Calculated properties

a-Al2O3 with an OH site density of 7.2 sites/nm², inhibitor layer of pinacolborane (bound by HBpin + H* → BC6H12O2* + H2), 1.11 nm² periodic slab, molecular surface concentration 0.9 nm⁻²
functional: r2SCAN+rVV10
remark: one patch of a glass that a learned potential made; the slab has a lower form
fractional coverage based on van der Waals radii: 0.31
largest pinhole diameter: 7.9 Å
mean z_top of the molecules above the surface: 4.7 Å